Relaxed structures from a DFT study of an ordered monolayer of the phosphonic acid C12H27O3P (R-PO(OH)2 → RPO3H* + H*, R = dodecyl, H* on a surface anion) on bare MgO(100)

They can include metastable forms, forms that only their symmetry keeps from distorting, and reference structures, such as a clean host or a free molecule. Many lattices were held, and may come from another functional. Learned potentials proposed many of the starting structures, and made any amorphous part.

A slab (24 C, 54 H, 15 Mg, 21 O and 2 P atoms), relaxed in rev-vdW-DF2 with the first 10 atoms held:
116
Lattice="-5.9328 2.9664 0 -2.9664 -5.9328 0 0 0 42" pbc="T T F"
O -4.468 -4.457 1
Mg -5.951 -2.973 1.04
Mg -2.985 -2.973 1.04
O -7.435 -1.491 1
O -4.468 -1.491 1
O -1.502 -1.491 1
Mg -5.951 -0.007 1.04
Mg -2.985 -0.007 1.04
Mg -0.018 -0.007 1.04
O -4.468 1.476 1
Mg -4.425 -4.487 3.147
Mg -7.47 -1.519 3.142
O -0.013 -0.001 3.061
Mg -4.482 1.507 3.061
O -5.941 -2.976 3.176
O -2.981 -2.976 3.208
Mg -4.493 -1.494 3.151
Mg -1.454 -1.464 3.202
O -5.983 -0.019 3.191
O -2.976 0.001 3.177
O -4.447 1.512 5.073
O -4.517 -1.467 5.236
Mg -3.014 -0.066 5.235
H -5.206 2.115 5.239
O -4.527 -4.363 5.342
Mg -3.03 -2.872 5.329
Mg -5.941 -2.919 5.385
O -1.541 -1.507 5.391
O -7.413 -1.429 5.385
Mg -5.915 0.028 5.384
H -7.887 -1.878 6.119
H -4.207 -4.732 6.204
O -3.108 0.01 7.329
O -6.493 -3.428 7.418
Mg -1.399 -1.171 7.367
O -5.536 0.8 7.415
O -2.621 -2.849 7.709
O -3.396 -5.271 7.751
P -4.067 1.104 7.846
H -6.821 -2.371 8.353
P -2.711 -4.139 8.544
O -7.211 -1.642 9.011
H -5.03 -0.872 9.514
C -4.121 1.101 9.643
H -4.503 -3.337 9.915
H -4.89 1.85 9.899
H -3.175 1.491 10.04
C -3.546 -3.841 10.128
C -4.486 -0.258 10.249
H -1.307 0.059 10.353
H -3.564 -0.81 10.505
H -2.921 -3.113 10.678
C -3.732 -5.122 10.961
H -8.671 -2.589 11.175
H -6.304 0.409 11.176
H -6.184 -2.074 11.475
C -5.362 -0.086 11.485
H -5.458 -4.436 12.09
C -5.692 -1.391 12.193
H -4.873 0.61 12.198
C -4.486 -4.926 12.283
H -2.265 -1.025 12.36
H -4.753 -1.888 12.506
H -3.92 -4.227 12.929
C -1.761 -0.307 13.037
H -7.535 -0.711 13.096
H -0.791 -0.77 13.298
C -6.587 -1.191 13.411
H -7.393 -3.196 13.465
H -3.57 0.338 14.036
H -6.106 -0.475 14.107
C -6.89 -2.487 14.154
H -3.388 -2.162 14.342
C -2.609 -0.142 14.302
H -5.938 -2.972 14.442
C -2.894 -1.455 15.037
H -2.104 0.561 14.995
H -2.774 -4.772 15.111
H -1.939 -1.933 15.326
C -7.751 -2.287 15.397
H -5.579 1.636 15.471
H -4.725 -0.796 15.989
H -7.247 -1.572 16.077
C -5.072 2.349 16.15
H -4.582 -3.284 16.337
C -3.771 -1.277 16.28
H -4.114 1.869 16.43
C -4.07 -2.58 17.023
H -3.278 -0.568 16.975
H -0.945 0.076 17.115
H -3.118 -3.072 17.302
C -5.924 2.556 17.399
H -6.738 0.554 17.488
H -5.876 -1.886 17.997
H -8.378 -2.662 18.074
C -6.222 1.267 18.162
C -4.926 -2.382 18.276
H -5.764 -4.378 18.352
H -5.271 0.777 18.446
C -5.233 -3.678 19.027
H -4.409 -1.681 18.961
H -2.081 -0.969 19.115
H -4.285 -4.18 19.297
C -1.144 -1.475 19.409
H -1.994 -3.481 19.507
H -7.019 -2.972 20.019
H -0.621 -0.772 20.085
C -1.47 -2.764 20.162
C -6.068 -3.466 20.291
H -3.93 0.45 20.407
H -6.485 -0.29 20.522
H -5.539 -2.759 20.958
H -2.116 -2.574 21.034
C -3.393 1.171 21.048
H -2.461 0.687 21.38
H -4.015 1.352 21.938

A slab (24 C, 54 H, 15 Mg, 21 O and 2 P atoms), relaxed in rev-vdW-DF2 with the first 10 atoms held:
116
Lattice="-5.9328 2.9664 0 -2.9664 -5.9328 0 0 0 42" pbc="T T F"
O -4.468 -4.457 1
Mg -5.951 -2.973 1.04
Mg -2.985 -2.973 1.04
O -7.435 -1.491 1
O -4.468 -1.491 1
O -1.502 -1.491 1
Mg -5.951 -0.007 1.04
Mg -2.985 -0.007 1.04
Mg -0.018 -0.007 1.04
O -4.468 1.476 1
Mg -4.504 -4.419 3.116
O -5.944 -2.973 3.05
Mg -7.393 -1.547 3.128
Mg -4.513 -1.519 3.128
Mg -1.495 -1.48 3.129
O -2.975 -2.983 3.153
O -5.944 -0.019 3.191
O -3.002 -0.009 3.201
O -0.028 0.012 3.201
Mg -4.426 1.518 3.227
O -4.364 -4.421 5.244
Mg -2.92 -2.933 5.188
O -1.533 -1.5 5.2
O -4.364 -1.502 5.317
O -7.486 -1.448 5.284
Mg -2.953 0 5.328
Mg -5.986 0.059 5.295
Mg -0.065 -0.087 5.35
O -4.515 1.435 5.376
H -5.009 -3.933 5.798
H -7.007 -1.997 5.957
H -4.788 -1.691 6.183
O -5.562 -0.199 7.369
O -2.738 0.374 7.386
Mg -4.424 1.562 7.377
O -0.262 -0.301 7.513
O -6.308 -2.618 7.571
P -6.321 -1.223 8.261
P -1.579 -0.105 8.31
O -7.753 -0.725 8.499
H -1.894 -2.451 8.762
H -4.034 -3.86 9.063
O -1.998 -1.367 9.107
H -4.396 -1.739 9.547
C -4.368 -4.773 9.577
C -5.393 -1.343 9.807
H -4.791 0.747 9.901
H -5.384 -4.583 9.97
H -8.385 -2.495 10.321
H -5.89 -2.095 10.447
C -5.227 -0.025 10.571
C -3.417 -5.11 10.73
H -6.21 0.374 10.877
H -2.772 -3.071 10.978
H -0.867 -0.01 11.327
H -3.333 -0.589 11.438
C -3.175 -3.883 11.61
C -4.306 -0.189 11.782
H -6.648 -4.051 11.892
H -4.146 -3.515 11.996
H -7.195 -1.545 12.413
H -4.731 -0.96 12.455
C -4.085 1.102 12.569
C -2.227 -4.114 12.786
H -1.564 -2.061 12.908
H -5.057 1.491 12.927
H -2.166 0.531 13.391
H -2.636 -4.898 13.454
C -1.975 -2.835 13.586
C -3.135 0.924 13.754
H -5.454 -2.947 13.875
H -2.944 -2.433 13.943
H -5.996 -0.447 14.425
H -3.539 0.144 14.43
C -5.865 -3.725 14.549
C -6.968 -0.049 14.777
H -6.835 -3.33 14.907
H -6.325 2.015 14.881
H -3.955 -4.315 15.384
H -7.38 -0.822 15.456
C -6.735 1.242 15.561
C -4.923 -3.911 15.739
H -4.248 -1.857 15.858
H -1.775 -1.328 15.91
H -5.339 -4.683 16.417
H -4.826 0.673 16.412
C -4.676 -2.626 16.531
C -5.798 1.073 16.757
H -8.095 -2.806 16.852
H -5.644 -2.216 16.877
H -2.783 -3.238 17.381
H -6.213 0.306 17.44
C -5.568 2.37 17.532
C -3.748 -2.823 17.73
H -0.611 -0.181 17.849
H -3.06 -0.775 17.863
H -4.18 -3.593 18.4
H -3.699 1.764 18.445
C -3.49 -1.547 18.531
H -6.912 -1.691 18.795
C -4.666 2.207 18.755
H -4.453 -1.132 18.887
H -1.594 -2.164 19.366
C -7.376 -2.412 19.494
H -5.122 1.476 19.453
C -2.557 -1.756 19.725
H -8.344 -1.966 19.786
H -1.865 0.307 19.886
H -2.985 -2.529 20.39
H -5.516 -3.011 20.47
C -2.308 -0.476 20.523
C -6.493 -2.57 20.73
H -3.25 -0.073 20.931
H -6.305 -1.601 21.22
H -1.621 -0.649 21.367
H -6.967 -3.234 21.472

A slab (24 C, 54 H, 15 Mg, 21 O and 2 P atoms), relaxed in rev-vdW-DF2 with the first 10 atoms held:
116
Lattice="-5.9328 2.9664 0 -2.9664 -5.9328 0 0 0 42" pbc="T T F"
O -4.468 -4.457 1
Mg -5.951 -2.973 1.04
Mg -2.985 -2.973 1.04
O -7.435 -1.491 1
O -4.468 -1.491 1
O -1.502 -1.491 1
Mg -5.951 -0.007 1.04
Mg -2.985 -0.007 1.04
Mg -0.018 -0.007 1.04
O -4.468 1.476 1
Mg -4.472 -4.452 3.097
O -5.94 -2.996 3.144
Mg -1.502 -1.487 3.109
O -5.966 0.012 3.129
Mg -4.46 1.48 3.143
O -2.988 -2.977 3.173
Mg -7.432 -1.486 3.16
Mg -4.473 -1.511 3.15
O -2.946 -0.014 3.173
O -0.05 0.009 3.179
O -4.478 -1.525 5.179
O -7.438 -1.426 5.214
O -4.471 1.452 5.164
Mg -8.762 -2.982 5.339
Mg -5.89 -0.068 5.256
Mg -3.128 0.007 5.334
Mg -2.995 -2.969 5.393
Mg -6.02 -2.918 5.426
O -1.441 -1.504 5.362
O -4.48 -4.481 5.473
H -1.496 -1.279 6.333
H -4.497 -4.605 6.459
O -2.726 -0.183 7.341
O -5.903 2.775 7.35
O -3.131 -2.704 7.444
O -6.327 -2.964 7.479
H -5.574 -1.816 7.867
O -4.984 -0.962 8.015
P -3.442 -1.314 8.063
P -7.674 -2.897 8.248
H -2.353 -3.757 8.36
O -7.809 -1.475 8.949
H -4.951 0.918 9.2
C -4.604 1.878 9.62
C -3.035 -1.477 9.817
H -3.531 1.757 9.85
H -4.169 -3.327 9.906
H -2.017 -1.898 9.884
H -3.02 -0.479 10.287
C -4.057 -2.402 10.503
H -5.045 -1.906 10.502
H -0.475 -0.415 10.649
C -5.388 2.206 10.896
H -5.985 0.162 11.223
H -7.87 -2.891 11.433
C -5.454 0.959 11.781
H -2.703 -3.311 11.924
C -3.68 -2.789 11.931
H -4.425 0.58 11.939
H -4.866 -4.596 11.961
H -3.547 -1.876 12.545
C -4.736 -3.686 12.58
H -5.713 -3.163 12.569
H -1.209 -1.427 13.014
C -6.12 1.136 13.143
H -6.733 -0.929 13.286
H -5.564 1.886 13.74
C -6.181 -0.19 13.903
H -3.437 -4.646 14.016
C -4.398 -4.095 14.012
H -5.154 -0.594 14.006
H -2.696 0.081 14.047
H -4.235 -3.186 14.623
C -2.511 0.978 14.67
H -3.466 1.54 14.689
H -1.92 -2.673 15.189
H -7.442 -2.184 15.341
C -6.828 -0.114 15.283
H -6.268 0.605 15.915
C -6.881 -1.473 15.98
H -5.855 -1.883 16.06
H -3.428 -1.207 16.137
H -1.197 -0.021 16.063
C -2.15 0.541 16.089
H -4.926 -4.494 16.71
C -3.222 -0.315 16.763
H -4.172 0.253 16.807
H -2.608 -3.986 17.29
C -7.518 -1.435 17.367
H -5.203 2.436 17.411
C -7.576 -2.805 18.041
H -6.95 -0.733 18.011
H -6.555 -3.233 18.087
H -1.884 -1.334 18.121
C -2.832 -0.764 18.17
H -4.111 -2.509 18.259
H -2.617 0.131 18.788
C -3.895 -1.61 18.869
H -4.843 -1.041 18.919
H -3.252 -5.296 19.409
C -8.169 -2.768 19.449
H -5.916 1.127 19.505
H -7.567 -2.085 20.08
H -4.267 1.33 20.107
C -5.272 1.79 20.115
H -2.551 -2.624 20.224
C -3.489 -2.041 20.279
H -4.826 -3.763 20.41
H -3.255 -1.141 20.878
C -4.565 -2.861 20.99
H -5.489 -2.272 21.116
C -5.8 1.845 21.548
H -0.872 -0.669 21.582
H -4.236 -3.19 21.988
H -5.87 0.84 21.995
H -5.139 2.453 22.187

A slab (12 C, 27 H, 9 Mg, 12 O and 1 P atoms), relaxed in rev-vdW-DF2 with the first 6 atoms held:
61
Lattice="-5.9328 2.9664 0 -2.9664 -2.9664 0 0 0 42" pbc="T T F"
O -4.468 -1.491 1
O -1.502 -1.491 1
Mg -5.951 -0.007 1.04
Mg -2.985 -0.007 1.04
Mg -0.018 -0.007 1.04
O -4.468 1.476 1
O -3.004 0.014 3.146
Mg -4.472 1.486 3.09
Mg -4.469 -1.488 3.154
O -5.944 -0.008 3.174
Mg -7.424 1.462 3.159
O -5.937 2.94 3.152
O -4.481 -1.471 5.229
Mg -2.912 -0.076 5.243
O -7.434 1.453 5.2
Mg -3.068 -2.902 5.359
Mg -5.932 -0.007 5.396
O -4.391 1.436 5.41
H -4.525 1.587 6.384
O -5.943 0.156 7.448
O -5.882 2.674 7.368
H -2.433 -2.124 8.088
P -6.289 1.434 8.209
O -1.884 -1.377 8.57
H -3.37 1.523 9.245
H -4.011 -0.09 9.543
C -5.476 1.485 9.821
C -4.043 0.951 9.908
H -5.533 2.531 10.174
H -6.131 0.9 10.491
H -4.389 -1.938 10.935
H -2.098 -0.58 11.209
C -3.547 1.013 11.356
C -2.138 0.466 11.567
H -6.557 -0.907 11.717
H -4.252 0.451 12.002
H -2.53 -2.452 12.666
H -6.199 1.881 12.934
C -1.698 0.532 13.03
C -0.303 -0.035 13.283
H -4.701 -1.383 13.38
H -2.432 -0.015 13.656
H -6.642 -0.021 14.414
H -4.404 1.352 14.651
C -8.782 0.022 14.751
C -7.397 -0.568 15.014
H -2.874 -1.893 15.101
H -0.631 -0.516 15.365
H -4.858 -0.614 16.17
H -2.645 0.774 16.418
C -6.998 -0.533 16.489
C -5.626 -1.142 16.77
H -7.014 0.515 16.848
H -4.798 1.9 17.086
H -3.076 -1.202 17.954
C -5.236 -1.096 18.247
H -0.881 0.188 18.219
C -3.867 -1.718 18.522
H -5.244 -0.044 18.592
H -3.042 1.35 18.843
H -3.601 -1.669 19.589

A slab (12 C, 27 H, 9 Mg, 12 O and 1 P atoms), relaxed in rev-vdW-DF2 with the first 6 atoms held:
61
Lattice="-5.9328 2.9664 0 -2.9664 -2.9664 0 0 0 42" pbc="T T F"
O -4.468 -1.491 1
O -1.502 -1.491 1
Mg -5.951 -0.007 1.04
Mg -2.985 -0.007 1.04
Mg -0.018 -0.007 1.04
O -4.468 1.476 1
Mg -4.46 -1.493 3.086
O -5.933 -0.028 3.142
Mg -4.461 1.468 3.14
Mg -1.513 -1.476 3.176
O -2.977 -0.01 3.173
O -0.038 0.016 3.164
O -4.447 1.439 5.146
O -1.519 -1.464 5.257
Mg -6.02 0.059 5.254
Mg -2.975 -0.002 5.441
Mg -5.857 2.875 5.366
O -4.398 -1.542 5.505
H -4.548 -1.329 6.465
O -5.994 -0.177 7.268
O -3.304 0.311 7.544
H -5.814 1.156 7.667
O -5.315 2.061 7.819
P -3.766 1.679 8.021
H -6.571 1.109 9.699
C -6.461 -1.058 9.799
H -5.373 -1.138 9.979
H -8.105 0.326 10.033
C -7.029 0.288 10.277
H -3.97 1.063 10.328
H -0.989 -0.239 11.49
H -2.556 -0.984 11.808
C -6.842 0.587 11.765
H -5.766 0.556 12.031
C -1.49 -1.007 12.112
H -7.332 -0.197 12.376
H -4.422 -1.442 13.233
H -3.033 0.786 13.527
C -1.381 -0.61 13.582
C -1.975 0.772 13.859
H -6.25 2.343 13.895
H -1.892 -1.365 14.211
H -4.953 0.362 14.965
H -6.529 -0.388 15.243
C -4.868 -1.771 15.325
C -5.475 -0.393 15.586
H -3.812 -1.778 15.659
H -2.42 0.442 15.95
H -5.516 2.163 16.705
H -7.087 1.402 16.976
C -5.418 0.029 17.053
C -6.034 1.401 17.32
H -4.364 0.028 17.395
H -5.935 -0.731 17.672
H -3.132 -1.965 18.452
H -1.737 0.231 18.756
C -5.98 1.816 18.791
C -0.672 0.221 19.044
H -4.927 1.817 19.129
H -6.496 1.053 19.403
H -3.575 -2.455 20.105

A slab (12 C, 27 H, 9 Mg, 12 O and 1 P atoms), relaxed in rev-vdW-DF2 with the first 6 atoms held:
61
Lattice="-5.9328 2.9664 0 -2.9664 -2.9664 0 0 0 42" pbc="T T F"
O -4.468 -1.491 1
O -1.502 -1.491 1
Mg -5.951 -0.007 1.04
Mg -2.985 -0.007 1.04
Mg -0.018 -0.007 1.04
O -4.468 1.476 1
O -2.963 -0.029 3.147
Mg -7.428 1.466 3.091
Mg -4.465 -1.492 3.154
O -5.963 0.013 3.151
O -0.024 -0.006 3.174
Mg -4.475 1.491 3.158
O -4.451 -1.508 5.228
Mg -3.053 0.064 5.244
O -4.463 1.503 5.197
O -1.572 -1.446 5.411
Mg -5.863 -0.076 5.357
Mg -0.034 -0.005 5.394
H -7.375 1.356 6.383
O -6.003 0.295 7.363
O -5.924 2.814 7.446
H -6.471 -0.852 8.08
P -5.581 1.531 8.2
O -4.05 1.358 8.547
H -2.557 -1.518 9.268
H -1.907 0.099 9.526
C -6.377 1.492 9.819
C -1.874 -0.935 9.912
H -6.317 0.45 10.183
H -5.716 2.083 10.478
H -4.482 -0.961 10.964
H -3.786 0.643 11.207
C -2.355 -0.965 11.365
C -3.755 -0.397 11.581
H -2.32 -2.006 11.745
H -1.636 -0.4 11.993
H -6.317 -0.377 12.7
C -4.18 -0.435 13.049
H -5.581 1.211 12.953
C -5.562 0.161 13.308
H -4.16 -1.482 13.412
H -3.431 0.107 13.659
H -8.11 0.236 14.446
H -1.398 -1.164 14.697
C -5.973 0.12 14.779
H -5.978 -0.931 15.13
C -7.337 0.752 15.05
H -5.204 0.636 15.387
H -3.94 -2.099 16.209
H -3.136 -0.546 16.463
C -7.736 0.717 16.525
C -3.155 -1.598 16.81
H -7.757 -0.335 16.874
H -6.954 1.218 17.127
H -5.7 -1.466 17.981
C -3.547 -1.638 18.288
H -4.886 0.085 18.274
C -4.899 -0.98 18.562
H -0.602 0.275 18.627
H -2.761 -1.142 18.886
H -5.175 -1.035 19.627

A slab (24 C, 54 H, 21 Mg, 27 O and 2 P atoms), relaxed in rev-vdW-DF2 with the first 14 atoms held:
128
Lattice="-8.8991 2.9664 0 -2.9664 -5.9328 0 0 0 42" pbc="T T F"
O -4.468 -4.457 1
Mg -8.917 -2.973 1.04
Mg -5.951 -2.973 1.04
Mg -2.985 -2.973 1.04
O -10.401 -1.491 1
O -7.435 -1.491 1
O -4.468 -1.491 1
O -1.502 -1.491 1
Mg -8.917 -0.007 1.04
Mg -5.951 -0.007 1.04
Mg -2.985 -0.007 1.04
Mg -0.018 -0.007 1.04
O -7.435 1.476 1
O -4.468 1.476 1
Mg -10.429 -1.48 3.084
Mg -7.425 -1.489 3.08
O -5.976 -0.01 3.127
O -2.983 -0.003 3.119
Mg -4.437 1.478 3.132
Mg -4.446 -4.458 3.184
O -5.973 -2.954 3.16
O -2.968 -2.996 3.154
O -8.916 -2.925 3.179
Mg -4.459 -1.512 3.15
Mg -1.515 -1.494 3.178
O -8.923 -0.054 3.209
Mg -7.457 1.481 3.152
O -8.889 2.963 3.164
O -4.44 -4.488 5.247
Mg -8.91 -3.097 5.228
O -1.557 -1.513 5.236
O -4.507 -1.433 5.197
Mg -5.877 0.032 5.198
Mg -2.985 -0.006 5.235
O -7.383 1.462 5.2
O -4.457 1.477 5.231
Mg -5.885 -3.049 5.413
Mg -8.916 0.129 5.377
Mg -3.094 -2.873 5.494
O -7.46 -1.514 5.456
Mg -0.104 -0.067 5.48
O -10.351 -1.541 5.59
H -7.434 -1.437 6.444
H -10.359 -1.456 6.575
O -5.88 -2.85 7.41
O -8.656 0.032 7.383
O -8.893 2.612 7.516
O -3.297 -2.839 7.571
H -3.995 -5.225 8.318
P -4.655 -3.115 8.276
P -8.885 1.261 8.272
H -2.115 -2.241 8.465
O -4.635 -4.615 8.81
H -9.585 -2.752 9.046
O -1.354 -1.882 9.047
H -6.809 0.689 9.297
H -4.826 -1.055 9.378
C -7.647 1.344 9.594
C -4.84 -2.096 9.753
C -10.093 -3.185 9.928
H -5.87 -2.28 10.103
H -10.938 -2.509 10.156
H -2.78 -0.431 10.447
H -7.935 -1.524 10.528
H -8.104 0.882 10.486
H -2.991 -2.946 10.566
H -8.327 -3.967 10.902
C -3.808 -2.276 10.885
C -9.125 -3.226 11.111
C -3.202 -0.943 11.328
C -8.478 -1.88 11.425
H -9.264 -1.124 11.622
H -4.29 -2.78 11.742
H -4.004 -0.286 11.718
H -3.85 -5.357 11.786
H -9.658 -3.596 12.008
H -1.37 -1.841 12.028
H -6.241 -0.32 12.017
H -6.772 -2.753 12.427
C -2.112 -1.098 12.385
C -7.522 -1.957 12.616
C -1.395 0.214 12.7
C -6.794 -0.649 12.918
H -5.111 -4.941 12.951
H -7.536 0.148 13.125
H -2.544 -1.519 13.314
H -10.933 -1.267 13.252
H -8.081 -2.282 13.514
H -4.537 0.881 13.522
H -8.56 2.263 13.617
C -0.394 0.096 13.848
H -5.087 -1.563 13.876
C -2.612 -4.539 14.147
C -5.825 -0.765 14.094
H -3.346 -3.726 14.32
C -5.081 0.53 14.419
H -9.216 -0.108 14.726
H -5.814 1.326 14.656
H -0.925 -0.24 14.759
H -5.762 -3.915 15.029
H -6.378 -1.105 14.991
H -9.854 -2.495 15.192
H -3.369 -0.419 15.336
C -10.575 -1.668 15.351
C -9.808 -0.375 15.622
C -4.099 0.379 15.58
H -1.63 -2.512 15.764
C -6.314 -4.269 15.921
H -7.52 1.076 16.146
H -7.043 -3.47 16.162
H -11.158 -1.946 16.25
H -4.001 -2.797 16.539
H -4.644 0.026 16.477
H -8.173 -1.29 16.707
H -4.623 -5.242 16.849
C -8.882 -0.448 16.836
C -5.338 -4.432 17.088
C -8.095 0.844 17.06
H -8.806 1.682 17.19
C -4.573 -3.15 17.413
H -5.264 -2.34 17.702
H -9.475 -0.685 17.74
H -5.895 -4.773 17.981
H -3.862 -3.297 18.242
H -6.426 -0.041 18.151
C -7.151 0.784 18.259
H -6.579 1.719 18.372
H -7.707 0.614 19.196

A slab (24 C, 54 H, 21 Mg, 27 O and 2 P atoms), relaxed in rev-vdW-DF2 with the first 14 atoms held:
128
Lattice="-8.8991 2.9664 0 -2.9664 -5.9328 0 0 0 42" pbc="T T F"
O -4.468 -4.457 1
Mg -8.917 -2.973 1.04
Mg -5.951 -2.973 1.04
Mg -2.985 -2.973 1.04
O -10.401 -1.491 1
O -7.435 -1.491 1
O -4.468 -1.491 1
O -1.502 -1.491 1
Mg -8.917 -0.007 1.04
Mg -5.951 -0.007 1.04
Mg -2.985 -0.007 1.04
Mg -0.018 -0.007 1.04
O -7.435 1.476 1
O -4.468 1.476 1
O -5.955 -2.966 3.122
O -2.963 -3.007 3.146
Mg -10.408 -1.508 3.065
O -5.964 0.018 3.141
O -2.981 -0.018 3.132
Mg -7.414 1.478 3.129
Mg -4.483 -4.465 3.151
O -8.947 -2.952 3.201
Mg -7.409 -1.475 3.154
Mg -4.478 -1.466 3.152
Mg -1.517 -1.48 3.151
O -8.93 -0.017 3.162
Mg -4.466 1.455 3.166
O -8.884 2.956 3.191
O -4.467 -4.415 5.219
Mg -5.938 -2.985 5.228
Mg -3.055 -2.913 5.237
O -1.518 -1.555 5.209
O -7.423 -1.43 5.224
Mg -8.927 -0.005 5.224
O -4.443 1.467 5.233
O -4.48 -1.513 5.259
O -7.507 1.53 5.34
Mg -8.735 -2.963 5.355
Mg -2.999 -0.004 5.393
Mg -0.185 -0.006 5.388
O -10.426 -1.451 5.541
Mg -5.866 -0.087 5.494
H -7.323 1.387 6.318
H -10.311 -1.703 6.496
O -8.972 -2.899 7.348
O -0.187 -0.089 7.438
O -2.79 -0.075 7.458
O -6.322 0.515 7.475
H -3.772 0.937 8.148
P -1.473 -0.4 8.17
P -5.836 1.779 8.209
O -1.433 -1.997 8.484
O -7.293 -4.329 8.684
H -4.612 -3.551 8.812
H -2.301 -2.34 8.783
H -3.055 -3.907 9.617
H -9.338 -1.727 9.563
H -7.766 2.087 9.55
C -4.154 -4.008 9.71
C -1.516 0.425 9.776
C -6.687 2.085 9.773
H -4.511 -1.278 10.122
H -2.536 0.288 10.17
C -9.198 -2.495 10.344
H -8.108 -2.527 10.532
H -0.827 -0.094 10.464
H -6.486 1.248 10.466
H -5.763 -3.33 10.958
C -4.659 -3.276 10.954
C -4.219 -1.817 11.046
H -3.113 -1.775 11.108
H -9.596 0.042 11.137
H -11.005 -2.033 11.46
C -9.91 -2.036 11.617
H -4.469 0.92 11.574
H -4.319 -3.816 11.86
C -9.45 -0.63 12.007
H -5.918 -1.076 12.158
H -8.355 -0.645 12.183
C -4.816 -1.105 12.263
H -9.724 -2.746 12.447
C -4.287 0.312 12.481
H -0.926 -0.944 12.631
H -3.187 0.276 12.608
H -2.34 -2.98 13.066
H -7.475 -2.902 13.06
H -4.617 -1.71 13.171
C -10.143 -0.029 13.227
C -9.651 1.387 13.522
H -6.009 1.059 13.559
C -4.91 1.001 13.695
H -8.551 1.368 13.661
C -7.323 -3.532 13.957
H -4.066 -4.812 14.094
H -6.227 -3.591 14.101
H -9.978 -0.674 14.111
H -7.586 -0.814 14.543
H -2.5 -0.898 14.603
H -4.753 0.372 14.594
C -1.401 -0.922 14.738
C -3.854 -5.437 14.985
H -9.058 -2.806 15.026
H -2.75 -5.459 15.079
C -7.96 -2.852 15.169
C -7.428 -1.446 15.439
H -4.194 -2.734 15.552
H -6.331 -1.488 15.585
H -1.22 -1.542 15.636
H -7.689 1.281 16.033
H -5.556 -4.774 16.144
H -7.802 -3.482 16.067
C -4.452 -4.775 16.225
C -3.959 -3.347 16.446
H -2.854 -3.347 16.527
H -9.173 -0.741 16.499
C -8.077 -0.776 16.651
C -7.545 0.633 16.914
H -4.301 -0.623 17.014
H -4.213 -5.388 17.116
H -6.465 0.614 17.134
H -7.918 -1.409 17.545
H -5.661 -2.692 17.606
C -4.558 -2.683 17.686
H -8.053 1.109 17.767
C -4.065 -1.251 17.89
H -2.972 -1.223 18.024
H -4.312 -3.291 18.576
H -4.525 -0.781 18.773

A slab (24 C, 54 H, 21 Mg, 27 O and 2 P atoms), relaxed in rev-vdW-DF2 with the first 14 atoms held:
128
Lattice="-8.8991 2.9664 0 -2.9664 -5.9328 0 0 0 42" pbc="T T F"
O -4.468 -4.457 1
Mg -8.917 -2.973 1.04
Mg -5.951 -2.973 1.04
Mg -2.985 -2.973 1.04
O -10.401 -1.491 1
O -7.435 -1.491 1
O -4.468 -1.491 1
O -1.502 -1.491 1
Mg -8.917 -0.007 1.04
Mg -5.951 -0.007 1.04
Mg -2.985 -0.007 1.04
Mg -0.018 -0.007 1.04
O -7.435 1.476 1
O -4.468 1.476 1
Mg -4.477 -4.472 3.084
O -5.922 -2.991 3.139
O -8.943 -2.941 3.136
Mg -10.373 -1.494 3.068
Mg -4.48 -1.478 3.141
O -5.961 -0.021 3.121
O -2.956 -0.011 3.143
Mg -4.486 1.48 3.121
O -2.973 -5.889 3.223
O -2.982 -3.029 3.2
Mg -7.467 -1.478 3.171
Mg -1.486 -1.491 3.178
O -8.947 -0.01 3.171
Mg -7.413 1.478 3.188
O -4.436 1.462 5.099
Mg -6.03 -2.916 5.233
O -4.507 -1.523 5.229
O -1.526 -1.479 5.223
O -7.374 1.5 5.248
Mg -2.985 -2.835 5.275
O -7.462 -1.481 5.253
Mg -5.952 -0.026 5.294
Mg -3.104 -0.029 5.352
Mg -8.897 2.824 5.366
O -4.455 -4.371 5.509
Mg -8.788 -3.076 5.515
Mg -8.812 0.045 5.518
O -10.428 -1.45 5.685
H -4.415 -4.635 6.467
H -10.497 -1.516 6.667
O -0.349 -0.029 7.389
O -3.474 0.438 7.382
O -8.156 -3.46 7.514
O -5.919 0.029 7.646
O -8.752 0.411 7.638
H -6.869 0.312 7.808
H -2.774 -0.901 7.94
P -4.73 1.104 7.98
O -2.194 -1.722 8.105
P -9.531 1.63 8.144
H -5.429 -3.791 9.224
H -10.442 -2.792 9.249
H -6.718 -2.679 9.694
C -4.335 1.169 9.747
C -6.255 -3.65 9.947
C -9.213 2.003 9.885
H -3.931 0.183 10.036
H -1.074 -0.201 10.141
C -7.805 2.559 10.128
H -7.105 1.712 10.217
H -5.227 1.36 10.361
H -9.427 1.114 10.503
H -8.996 -1.335 10.61
H -3.899 -2.493 10.74
H -2.509 -4.631 11.281
H -5.245 -1.475 11.271
C -5.66 -3.591 11.353
C -10.666 -2.482 11.366
C -4.699 -2.411 11.504
C -9.269 -1.882 11.535
H -5.13 -4.535 11.579
H -8.529 -2.699 11.629
H -7.433 0.158 12.012
H -6.468 -3.51 12.107
H -10.939 -3.055 12.274
H -2.356 -1.133 12.271
C -9.139 -0.958 12.744
H -9.858 -0.121 12.651
H -3.732 -0.163 12.806
C -4.07 -2.297 12.891
C -7.727 -0.398 12.925
H -7.01 -1.237 13.012
C -3.157 -1.081 13.035
H -3.499 -3.217 13.117
H -5.874 1.627 13.425
H -4.871 -2.245 13.657
H -9.431 -1.509 13.66
H -0.827 0.239 13.815
C -7.587 0.513 14.144
H -8.303 1.353 14.059
C -6.176 1.069 14.334
H -5.183 -4.748 14.352
C -2.529 -0.954 14.421
H -5.46 0.23 14.426
H -1.947 -1.868 14.646
C -1.633 0.272 14.575
H -7.274 -2.877 14.844
H -7.883 -0.047 15.053
H -3.332 -0.916 15.184
H -2.3 -4.302 15.393
H -9.728 -3.108 15.449
C -6.05 1.983 15.553
C -7.608 -3.394 15.766
H -6.901 -4.233 15.918
H -3.71 -3.397 15.943
C -3.981 -5.542 15.967
C -3.11 -4.302 16.15
H -5.745 -1.356 16.245
H -0.416 -0.515 16.183
H -6.366 1.429 16.459
H -1.824 0.402 16.724
H -8.224 -1.596 16.787
C -7.513 -2.427 16.947
H -9.787 0.138 17.006
C -6.106 -1.866 17.155
H -5.39 -2.669 17.39
C -2.497 -4.2 17.547
H -2.335 -2.027 17.647
H -10.753 -2.115 17.727
C -1.693 -2.917 17.754
H -7.849 -2.941 17.866
H -6.077 -1.137 17.981
H -3.305 -4.255 18.301
H -10.128 0.086 18.752
